Computed values

Calculations on SnGeSi2O8 (P-1) with rigid-ion Morse (force field) yield a G_Hill of 137.9 GPa, a VRH Young's modulus of 354.2 GPa, an ω_max(Γ) of the simulation cell of 971.2 cm-1, an E_mix (ref. GeSiO4 and SnSiO4, both P21/c) of 11.54 meV per atom, a VRH Poisson's ratio of 0.284 and a polycrystalline P-wave velocity of 9.126 km/s.
With GFN1-xTB (tight binding), we obtain for ordered Al0.2In0.4Ga0.4P (No. 119) a G_Hill of 33.01 GPa, a VRH Young's modulus of 85.89 GPa, an elastic constant C11 of 120.1 GPa, an elastic constant C12 of 36.59 GPa, an elastic constant C13 of 58.01 GPa and an elastic constant C33 of 101.9 GPa.
With DFT-PBEsol, we obtain for ordered RuGe0.5Si0.5 (No. 4) a G_Hill of 98.75 GPa and a VRH Young's modulus of 256.4 GPa.
With PET-OMat-S (machine-learned potential), we obtain for CdZrNi2In (Cmmm) a G_Hill of 33.13 GPa, a VRH Young's modulus of 89.87 GPa and an ω_max(Γ) of the simulation cell of 239.1 cm-1.
Calculations on BaAgCuO2 (No. 15) with MACE-MPA-0 (machine-learned potential) yield a G_Hill of 15.66 GPa, a VRH Young's modulus of 42.63 GPa, a VRH Poisson's ratio of 0.361, a polycrystalline P-wave velocity of 3.409 km/s, a polycrystalline shear wave velocity of 1.590 km/s and a ΘD (elastic) of 202.4 K.
With PET-OMat-S (machine-learned potential), we obtain for beta-tritin tetranitride a G_Hill of 29.66 GPa, a VRH Young's modulus of 81.62 GPa, an elastic constant C11 of 148.2 GPa, an elastic constant C12 of 99.39 GPa, an elastic constant C13 of 64.47 GPa and an elastic constant C33 of 240.3 GPa. Experiment gives Sn3N4 (γ, spinel, Fd-3m) a shear modulus of 64 GPa (nanoindentation).
Calculations on ordered NaTa0.25Nb0.75O3 (No. 229) with SevenNet-0 (machine-learned potential) yield a G_Hill of 94.06 GPa, a VRH Young's modulus of 240.9 GPa, an ω_max(Γ) of the simulation cell of 893.6 cm-1, a VRH Poisson's ratio of 0.280, a polycrystalline P-wave velocity of 8.001 km/s and a polycrystalline shear wave velocity of 4.419 km/s.
With DFT-PBEsol, we obtain for HfSnS4 (No. 74) a G_Hill of 26.72 GPa, a VRH Young's modulus of 65.91 GPa, an ω_max(Γ) of the simulation cell of 332.3 cm-1, a VRH Poisson's ratio of 0.233, a polycrystalline P-wave velocity of 3.867 km/s and a polycrystalline shear wave velocity of 2.281 km/s.